Simulation summary

## TaN in P6̄m2, No. 187, decohesion at a (101̄0) layer of platinum atoms substituting for tantalum, WC-type structure, 2.95 Pt per nm² or 1 per 4 primitive cells of the plane, neutral cell, cut between atomic planes 1.70 Å apart, with N outermost on one side and Ta on the other
PBEsol on rescaled r²SCAN geometries results
remark: not checked against measurements; may be of another magnetic state
change in unrelaxed cleavage energy per Pt atom with respect to the pristine crystal: -4.22 eV
rigid-block cohesive strength estimated at the separation of maximum traction in r2SCAN: 43.0 GPa
relative shift of the maximum traction from the pure-crystal value, estimated at the opening of maximum traction in r2SCAN: -31.6 %